DFT results

## AgBS2 (No. 122)
PBEsol results
remark: without LO-TO splitting
top optical phonon: 649 cm⁻¹

## CaAl2As2 (R-3m)
SevenNet-0 (machine-learned potential) results
volume: 23.7 Å³ per atom

## Ca3La3AlGa2Si3 (C2)
PBEsol results
density of states within about 0.4 eV of the Fermi level: 0.578 states/eV per atom

## Tl4H2SeSBr2 (No. 6)
LDA results
calculated band gap: 1.23 eV

## Cd2Hg3Te5 (I-4m2)
r²SCAN results
volume: 35.4 Å³ per atom

## CaF2-type nickel disilicide, ε_biax = -0.75% in the (110) plane
HSE06 results
calculated band gap: 0.00 eV

## PdPt5Ag2 (No. 71), +1.6% strain along [001], no Poisson relaxation
r²SCAN+SOC results
density of states within about 0.2 eV of the Fermi level: 0.870 states/eV per atom

## TiHf3B4 (Pmm2)
HSEsol+SOC results
calculated band gap: 0.00 eV